Calculated properties

| Compound | Symmetry | Method | Formation energy [eV per atom] |
|---|---|---|---|
| C13H9ClN2O2S | P-1 | r²SCAN+rVV10 | -0.12 |
| K2MgCr2O8·2H2O | P-1 | r2SCAN | -1.87 |
| Na8 P4 Zr1 | Fd-3m | r2SCAN | -0.66 |
| Ba2 Ga1 Sn2 | C2/m | r2SCAN | -0.69 |
| Ir1 O3 Sr1 | C2/c | r2SCAN | -1.79 |
| Fe2 Li2 O5 Ti1 | P1 | r²SCAN+U | -2.26 |
| Tl3Sc3ZrTe8 | R-3m | r²SCAN+rVV10 | -1.06 |
| Ba2 Mg1 O6 Rh1 | Fm-3m | r2SCAN | -2.19 |